First-principles data

RPBE gives Mo substituting for Si at the (011) twin boundary in C54 TiSi2 (0.88 solute atoms per nm², with a the shortest axis and c the longest) (remark: not checked against measurements) a segregation energy relative to the equivalent site in bulk TiSi2 (negative if bound), most stable site of -0.37 eV.